{"compound": "Au", "space_group": "Fm-3m", "system": "+2.4% uniaxial strain along [110]", "method": "PBEsol", "mean density of states in a window of roughly ±0.2 eV centred on EF [states/eV per atom]": 0.283, "⟨vF⟩ [10⁵ m/s]": 13.45}
{"compound": "CrB-type NbB", "space_group": "Cmcm", "system": "+2% uniaxial strain along [100]", "method": "PBEsol", "mean density of states in a window of roughly ±0.2 eV centred on EF [states/eV per atom]": 0.239, "⟨vF⟩ [10⁵ m/s]": 5.836, "strain energy per atom [meV/atom]": 5.675, "uniaxial stress σ (positive in tension) [GPa]": 8.124}
{"compound": "rhombohedral BiInTe₃", "space_group": "R3m, #160", "method": "rVV10", "E_f [eV atom⁻¹]": -0.22}
{"compound": "orthorhombic RhFe₃", "space_group": "Pmmn, #59", "method": "PBEsol", "remark": "doubtful", "lowest optical phonon frequency at Γ (imaginary shown as negative) [cm⁻¹]": 144.5}
{"compound": "orthorhombic Ba₂Sr₂LiZn", "space_group": "Amm2, #38", "method": "r2SCAN", "mean density of states in a window of roughly ±0.2 eV centred on EF [states/eV per atom]": 1.137}
{"compound": "monoclinic NbTaW₄CN₅", "space_group": "Pm, #6", "method": "MACE-MPA-0 (machine-learned potential)", "cell volume per atom [Å³/atom]": 10.3}
{"compound": "monoclinic C₅FeS₅", "space_group": "C2/c, #15", "system": "at 2 GPa", "method": "r2SCAN+rVV10", "remark": "without LO-TO splitting", "top zone-centre optical mode [cm⁻¹]": 1431}
{"compound": "tetragonal Pb₃Cd₂S₅", "space_group": "I4/mmm, #139", "system": "-1.5% biaxial strain in the (100) plane", "method": "r2SCAN", "cell volume per atom [Å³/atom]": 23.9}